DFT results

Q: What does PET-OMat-S (machine-learned potential) give for Ti3Ta2Ru4Co (space group P4mm)?
A: The E_f is -0.50 eV per atom.